Formula  Case  Functional  Remark  Defect transition level (+1/0) above EV of GaAs [eV]
regular As-As bond with added NH near the interface of Al2O3 on As-terminated GaAs(001)  1.0 Å into the GaAs from interface 1, the upper As-terminated (001) face of GaAs against Al2O3  HSE06  one site in one model; one charge is only metastable; a lower structure may be missing; the passivant doesn't stay bonded at the defect; the defect moves or rebonds away from this site; this method missed its lab check  -0.92